(0001)-oriented wurtzite-phase ZnO, surface-hydroxylated to 5.6 bridging OH groups/nm², adsorbed product of the step O-H* + GaMe3 → O-GaMe2* + CH4, coverage 0.92 × 10¹⁴ cm⁻²
functional: r²SCAN on r²SCAN+rVV10 geometries
remark: the slab has an unscreened polarization field; the product may have lower forms
adsorbate-induced vacuum level shift relative to the adsorbate-free surface: 1.14 eV

hydroxylated monoclinic HfO₂ (-111) facet with 2.3 terminal OH and 2.3 μ-OH groups per nm², intact adsorbed benzaldehyde, coverage 0.76 × 10¹⁴ cm⁻²
functional: r²SCAN on r²SCAN+rVV10 geometries
adsorbate-induced vacuum level shift relative to the adsorbate-free surface: -0.90 eV